First-principles data

We ran DFT (r2SCAN) on neutral C_i in titanium palladium germanide TiPdGe [P31m] (27 atoms/cell) and found that its density of states within about 0.4 eV of the Fermi level is 0.534 states/eV per atom.